Computed values

compound & space group & method & result & observed \\
\hline
intermetallic MgMnAu4 & P4/mmm, tetragonal & r2SCAN & DOS at E_F with SOC 0.32 per eV per atom & - \\
Ag1 Ga1 S1 Se1 & I2_12_12_1, orthorhombic & r2SCAN & hole effective mass along the c axis 0.68 mₑ; hole mass along the b-axis 1.1 mₑ; m*_h,a 1.2 mₑ & - \\
intermetallic Sc5HfZn6 & Cmmm, orthorhombic & r2SCAN & total magnetic moment per atom 0.10 μB per atom & - \\
Ag2 O10 P2 U1 & C2/m, monoclinic & HSE06 & maximum magnitude of the atomic-sphere moment μ(Ag) 0.55 μ_B & - \\
AlTaO4 (aluminum tantalum oxide) & P2_1/c, monoclinic & r2SCAN & shear modulus μ 129 GPa; elastic modulus 327 GPa; Poisson ratio 0.27; theoretical density 7.27 g/cm3; bulk modulus (K) 232 GPa; universal anisotropic index 0.96 & AlTaO4 (alumotantite, Pbcn): density 7.47 g/cm³ \\
Sr4CdF10 & I4/m & r2SCAN & electron DOS mass m_de 0.66 mₑ; effective density of states for electrons at room temperature 1.3e+19 cm^-3; ΔE to next CB 2.66 eV; hole mass 8.0 mₑ; hole DOS effective mass 17 mₑ; valence-band effective DOS at room temperature 1.7e+21 cm^-3 & - \\
Br1 Mo1 O4 Tb1 & P-1, triclinic & r2SCAN & electron effective mass at 16° from [101] 1.3 mₑ; electron effective mass at 23° from [1−1−1] 1.9 mₑ; electron effective mass at 21° from [110] 1.9 mₑ & - \\
La3Al4Si6 & P-3m1 & r2SCAN & average Bader volume of La 23.0 Å³; average Bader volume of Al 8.7 Å³; average Bader volume of Si 29.9 Å³ & - \\